First-principles data

Q: What does r2SCAN+rVV10 give for Sc/Ta co-substituted Pca2₁ ZrO2 (Sc on 12.5% of cation sites, Ta on 12.5% of cation sites) (fully relaxed, one Zr24Sc4Ta4O64 SQS, uniform shift-across (SA) switching path through Pbcm, O passing through the cation planes) (remark: not checked against measurements)?
A: The ΔEsw (switching barrier) is 127.3 meV per formula unit, the energy difference between the reversed and initial states at fixed dopant positions is 0.5 meV per formula unit and the spontaneous polarisation along c, taken as half the switched charge is 67.4 μC/cm².

Task: estimate the r2SCAN+rVV10 result for the etch step (*O)3SiF + SF4(g) → (*O)2SiF2 + *OSF3 (SF4 breaking the Si-O back bond) on α-cristobalite SiO2(101) at a single-silanol coverage of 4.9 groups/nm² (in-plane cell area of 1.63 nm²) (remark: this method missed its lab check on barriers).
Answer: activation energy Ea with respect to the adsorbed reactant state 1.27 eV, relative TS energy (separated reactants = 0) 0.69 eV and activation energy of the reverse reaction 0.23 eV

Q: What does r2SCAN+rVV10 give for single Al adatom on a free-standing pristine 1H-MoTe2 monolayer (at the minimum-energy position)?
A: The magnitude of z relative to the sheet midplane is 0.00 Å, the Bader charge of Al is 1.81 e, the Hirshfeld moment on Al is 0.00 μ_B, the net magnetic moment (spin) is 1 μ_B, the shortest aluminum–molybdenum distance is 2.53 Å and the shortest aluminum–tellurium distance is 2.60 Å.

Q: What does r2SCAN-D4//ωB97X-D3(BJ) give for gaseous SiF3Cl (name: chlorotrifluorosilane) (remark: this method's mean absolute error is over its lab check's limit)?
A: The vertical IE is 12.99 eV and the EA_adiab is 0.26 eV.

Task: estimate the ωB97M-V without VV10//ωB97X-D3(BJ) result for gaseous SeCl2 (name: selenium dichloride).
Answer: μ 1.15 D

Task: estimate the ωB97M-V//ωB97X-D3(BJ) result for the MoCl3 + S⁻ channel of DEA to gaseous MoSCl3 (remark: not checked against measurements; unsure, as CCSD(T) disagrees).
Answer: thermochemical threshold Eth(0 K) 1.63 eV

Q: What does harmonic transition-state theory on r2SCAN+rVV10//rev-vdW-DF2 give for cyclo[CCCH(O)CHCHCH]* → CHCHCHCCCHO* on Mo(110) (remark: the same calculation in rev-vdW-DF2 missed its lab check on barriers)?
A: The log10(k1/s⁻¹), forward step, T = 200 °C is 4.5, the log10(k1/s⁻¹), forward step, T = 300 °C is 6.1, the log10(k1/s⁻¹), forward step, T = 400 °C is 7.2 and the base-10 logarithm of the reverse reaction rate constant in s⁻¹ at 300 °C is -1.8.

Q: What does PBEsol (partly with r2SCAN force constants) + T-matrix and Boltzmann transport give for Hf on Sn's site in rutile SnO2 in P42/mnm (neutral, averaged over directions) (remark: the same calculation in r2SCAN missed its lab check)?
A: The lattice contribution to the thermal conductivity at room temperature with 1 × 10¹⁷ defects per cm³ is 38.4 W/m-K, the phononic thermal conductivity at room temperature with 1 × 10¹⁸ defects per cubic centimeter is 38.3 W/m-K, the phonon contribution to the thermal conductivity at room temperature with 1 × 10¹⁹ defects per cm³ is 37.4 W/m-K, the κL at room temperature with 1 × 10²⁰ defects/cm³ is 31.7 W/m-K and the 300 K lattice thermal conductivity at a defect density of 1E21 cm-3 is 18.4 W/m-K.